Calculated properties

Within MACE-MPA-0 (machine-learned potential), a (0001)-oriented lutetium oxide surface (space group R-3c) (film thickness 4.9 Å) is found to have a specific surface energy of 1.5 J/m2. TiNbO4 (space group Pmma) was studied in PBEsol (remark: doubtful; without LO-TO splitting), where its highest phonon wavenumber at q = 0 (without LO–TO splitting) equals 773 1/cm. A Hg atom occupying a Ga lattice site in CaGa2As2 (space group P63/mmc) (substitution level 1/28) was studied in HSE06 (remark: doubtful: it includes the strain energy of another functional's geometry), where its substitutional energy equals 0.9 eV. Ti2CoNi2Si4 (space group P3m1) was studied in HSE06, where its calculated energy band gap equals 0.0 eV. Within HSE06, Mg3Ti5BiO15 (space group P1) (two widely spaced dopants) is found to have a cell length a of 7.091 Å, a b lattice parameter of 9.262 Å, a cell parameter along the c axis of 9.348 Å and a shortest Bi–Bi distance of 4.382 Å. a (100)-oriented PdPtGe surface (space group P4/nmm) (film thickness 3.8 Å) was studied in HSE06 (remark: doubtful: it includes the strain energy of another functional's geometry), where its specific surface energy equals 1.3 J/m2. Within N12, a neutral Se-on-S antisite (next to 1 Hg and 3 Zn) in HgZnSSe (space group Pm) (32-atom cell, from the pure elements) (remark: doubtful: it includes the strain energy of another functional's geometry) is found to have an E_f of 0.0 eV. a (100)-oriented Pb2Sn2S3Te surface (space group P-1) (film thickness 20.7 Å) was studied in HISS (remark: doubtful: it includes the strain energy of another functional's geometry), where its specific surface energy equals 0.2 J/m2. A neutral Ir vacancy (4-fold site) in Mo2Ir3B5 (space group Imm2) (50-atom cell) was studied in vdW-DF, where its N(E) within ~0.4 eV of E_F equals 0.373 states/eV per atom. Within r2SCAN, a (110)-oriented MgNbCo2 surface (space group P4/mmm) (film thickness 8.6 Å) is found to have a calculated energy band gap of 0.0 eV. A neutral Te-on-Cr antisite defect in MnCr2TeO8 (space group Cmmm) (supercell size: 24 atoms) was studied in HSE06 (remark: not the ground state), where its N(E) within ~0.4 eV of E_F equals 0.036 states/eV per atom, its spin polarization near the Fermi level equals -39.15 %, its total spin magnetic moment of the cell equals 12 μ_B and its highest spin moment of any atom equals 2.481 μ_B. A neutral missing In atom (site 1 of 4) in In4Al2N5As (space group Cm) (36-atom cell, μ_i = μ_i(pure element)) was studied in PBEsol, where its E_f equals 3.1 eV. An Ag atom occupying a Rh lattice site in HfZrMoRh (space group F-43m) (substitution level 1/8) was studied in HSE06, where its substitutional energy equals 2.2 eV. An In atom occupying a Pd lattice site in MgSc4PdCu2 (space group R-3m) (substitution level 1/4) was studied in SevenNet-l3i5 (machine-learned potential), where its substitutional energy equals 1.3 eV. Within PBEsol, a Mg atom occupying a Tl lattice site in TlSnBr3 (space group R3c) (substitution level 1/6) is found to have a calculated widest gap in the density of states around E_F of 1.231 eV and a calculated energy gap between occupied and unoccupied states of 0.000 eV. Mg4Al8Ti4SO23 (space group P1) was studied in BEEF-vdW, where its calculated widest gap in the density of states around E_F equals 2.482 eV and its calculated energy gap between occupied and unoccupied states equals 2.482 eV.